Cu (Fm-3m), Mg-S pair (Mg on Cu's site and S on Cu's site), 108-site supercell; r²SCAN (remark: this method missed its lab check on indium's pairs in Cu and Ag); binding energy (of the most stable configuration found, positive if they attract) 0.187 eV
one Zr atom on free-standing monolayer h-BN with a four-atom hole (one N and its three neighbours); RPBE on r2SCAN+rVV10 geometries (remark: the same calculation in r2SCAN+rVV10 missed its lab check); binding energy (at its deepest site, against the free atom, positive if bound) 12.32 eV; energy relative to an adatom on the pristine sheet (at its deepest site) -11.85 eV